* osmium ruthenium iron phosphide OsRuFe2P8 (C2/m, #12): DFT (PBEsol) (remark: doubtful) hole mass (harmonic mean over directions) 0.645 m_e